Simulation summary

Au2Bi3Ca6Cu (Immm)
functional: vdW-DF3-opt2
energy of mixing from Ca2AuBi and Ca2CuBi in the Fm-3m structure: 0.001 meV/atom